Computed values

Q: What does optB88-vdW give for beta′-AgZn [Pm-3m] (remark: without LO-TO splitting)?
A: The highest zone-center phonon is 142 cm-1.